DFT results

We ran r2SCAN on InMg$_2$CuS$_4$(110) (space group I$\bar{4}$2m) and found that its surface formation energy is 0.61 J/m2.
We ran HSE06, on the structure from r²SCAN, of the electrons alone, at long wavelengths on MnMg$_3$Te$_4$ (space group I$\bar{4}$2m) and found that its Δn is 0.000 and its refr. index is 2.280.
We ran r2SCAN on FeSi-type ReSi(321) and found that its surface formation energy is 2.64 J/m2.
We ran revTPSS on Ni$_4$MgCa (space group F$\bar{4}$3m) and found that its net magnetization is 0.00 Bohr magnetons per atom.
When 1T-RhTe$_2$ (space group P$\bar{3}$m1) is calculated with Meep, on r²SCAN+D4, the wire grid polarizer contrast ratio at 365 nm is 23.3 dB and the wire-grid polarizer transmittance at 365 nm is 66 %.
When W$_2$SnO$_8$ (space group P2/c) is calculated with AMSET without the carriers' screening of phonons (r²SCAN's bands fitted to HSE06's, with spin-orbit coupling), the electron mobility at 900 K (AMSET) is 2 cm² V⁻¹ s⁻¹, the maximum n-type power factor at 900 K (AMSET) is 2.0 μW/(cm K²), the S (AMSET, n$_e$ = 10¹⁹ cm⁻³, T = 900 K) is -418 μV K⁻¹, the ZT at optimal n-type doping (T = 900 K, assumed κ$_L$) is 0.16, the AMSET electron mobility along the second-best axis at 900 K is 2 cm² V⁻¹ s⁻¹ and the 1/τ$_{POP}$ (electrons, pure crystal, 900 K) is 624.9 per ps.
When AlFe$_8$ (space group R$\bar{3}$) is calculated with r2SCAN, the atomic volume is 11.8 Å³/atom.
We ran Boltzmann equation in r²SCAN+U on stoiberite (V$_2$Cu$_5$O$_{10}$) and found that its wave-like tunneling fraction of the lattice thermal conductivity at room temperature from the Boltzmann transport equation with r2SCAN+U is 48.65 % and its mode-averaged phonon linewidth normalized by frequency at room temperature in r2SCAN with a Hubbard U correction is 3.8 %.
We ran HSE06 on TiSrTeO$_6$ (space group P312) and found that its atomic volume is 13.9 Å³/atom.
We ran HSE06, intrinsic part, bands filled at 300 K on OsBa$_3$O$_7$ (space group P4/mbm) and found that its spin Hall conductivity (HSE06) is 5 ħ/e S/cm and its HSE06 spin Hall conductivity with spin polarization parallel to the spin current is 1 ħ/e S/cm.
When As$_2$S$_5$(111) (space group Fdd2) (terminated at a different atomic plane) is calculated with r²SCAN+rVV10 (remark: may be polar), the surface formation energy is 0.29 J/m2.
We ran r2SCAN on GaNi$_2$(11$\bar{2}$0) (space group P6$_3$/mmc) (nonmagnetic calculation) and found that its surface formation energy is 1.82 J/m2.
When MnCa$_2$SbO$_6$ (space group P2$_1$/m) is calculated with r²SCAN+U, the Λ$_{50}$ (r2SCAN+U phonon BTE, 300 K) is 30.2 nm, the four-phonon contribution to the total scattering rate of heat-carrying phonons at room temperature (BTE, r2SCAN+U) is 14.3 % and the κ$_L$/κ$_L$,bulk for 50 nm grains at room temperature (r2SCAN+U) is 64.1 %.
When the (201) surface of Ba8Rh2H (space group C2/m) is calculated with r²SCAN+rVV10, the surface formation energy is 0.36 J/m2.
We ran AMSET without the carriers' screening of phonons (r²SCAN's bands fitted to HSE06's, with spin-orbit coupling) on InKTe$_2$ (space group I4/mcm) and found that its AMSET-calculated hole mobility μ$_h$ at room temperature is 16 cm² V⁻¹ s⁻¹, its AMSET-calculated p-type power factor maximized over carrier concentration at room temperature is 8.0 μW/(cm K²), its Seebeck coefficient calculated with AMSET at room temperature and a hole concentration of 10¹⁹ cm⁻³ is 387 μV K⁻¹, its peak p-type ZT at room temperature with an assumed lattice thermal conductivity is 0.20, its μ$_h$ (AMSET, 300 K, second-best axis) is 16 cm² V⁻¹ s⁻¹ and its polar optical phonon scattering rate of holes in the pure crystal at room temperature is 107.6 per ps.
When cubic double perovskite MoYBa$_2$O$_6$ is calculated with r2SCAN, the maximum local moment m$_{max}$ is 0.52 Bohr magnetons, the saturation magnetic polarisation J$_s$ is 0.08 T, the spin polarization ratio at the Fermi energy (absolute value) is 100 % and the ferromagnetic stabilization energy relative to the lowest competing magnetic order is 25 meV per magnetic atom.